Calculated properties

Q: What does r²SCAN+rVV10 give for orthorhombic ZnSnSe2 (Pmn2_1, No. 31)?
A: The mean atomic volume is 25 Å³ per atom.

Task: estimate the r²SCAN+rVV10 result for orthorhombic Ni2·H2O (Pma2, No. 28).
Answer: mean atomic volume 9 Å³ per atom

Task: estimate the r²SCAN+rVV10 result for orthorhombic CeScCdH7 (Immm, No. 71).
Answer: mean atomic volume 10 Å³ per atom

Task: estimate the r²SCAN+rVV10 result for monoclinic Ag2CuPO4 (P2_1/c, No. 14).
Answer: mean atomic volume 13 Å³ per atom

Q: What does r2SCAN give for TcFe2P (I-4)?
A: The mean atomic volume is 12 Å³ per atom.

Task: estimate the r2SCAN result for cubic Ba7Tc8O24 (Pm-3m, No. 221).
Answer: mean atomic volume 13 Å³ per atom

Task: estimate the r2SCAN result for trigonal In2Ti2VS6 (P-31m, No. 162).
Answer: mean atomic volume 22 Å³ per atom

Q: What does r2SCAN give for MgAl2SiO6 (Pnma)?
A: The mean atomic volume is 9 Å³ per atom.

Q: What does r²SCAN+rVV10 give for hexagonal Ti2OSe2 (P6_3/m, No. 176)?
A: The mean atomic volume is 18 Å³ per atom.

Q: What does r²SCAN+rVV10 give for orthorhombic NiZrSe5 (Pnma, No. 62)?
A: The mean atomic volume is 23 Å³ per atom.

Q: What does r²SCAN+rVV10 give for monoclinic In3NbS6 (Cm, No. 8)?
A: The mean atomic volume is 22 Å³ per atom.

Task: estimate the r²SCAN+rVV10 result for rhombohedral GaMoSbSe5 (R3m, No. 160).
Answer: mean atomic volume 22 Å³ per atom

Task: estimate the HSE06 result for BaCu2O3 (I41/amd).
Answer: mean atomic volume 14 Å³ per atom

Q: What does r²SCAN+rVV10 give for Pd2Au2MoTe5 (P1)?
A: The mean atomic volume is 23 Å³ per atom.

Q: What does r2SCAN give for tetragonal MnGa2Si3 (P-4m2, No. 115)?
A: The mean atomic volume is 18 Å³ per atom.

Q: What does HSE06 give for V5Tc5O24 (P21212)?
A: The mean atomic volume is 16 Å³ per atom.